Calculated properties

PET-MAD-S 1.6 (machine-learned potential) run on Cd3Zn3SeTe5 in P3m1 finished: Voigt–Reuss–Hill shear modulus = 17.58 GPa, Young's modulus (Voigt–Reuss–Hill average) = 46.38 GPa, elastic stiffness c11 = 65.39 GPa, elastic stiffness c12 = 30.92 GPa, elastic stiffness c13 = 26.97 GPa, elastic stiffness c33 = 85.98 GPa
HSE06+BSE run on SnPbLa2O6 in R3 (remark: doubtful) finished: binding energy of the lowest zero-momentum exciton = 0.489 eV, lowest bright exciton energy = 3.453 eV, absorption edge at α = 10 μm⁻¹ = 3.368 eV, reflectance R at λ = 589 nm = 15.01 %, real refractive index (589 nm) = 2.265